Formula; Space group; Method; Volume [A^3/atom]
NaCl-type SeZr; -; r²SCAN+rVV10; 20.3
F4GeO3S; #5; r²SCAN; 14.4
Ba4Cl2S3; #63; r²SCAN; 34.4
CHfNTa; #123; r²SCAN; 11.4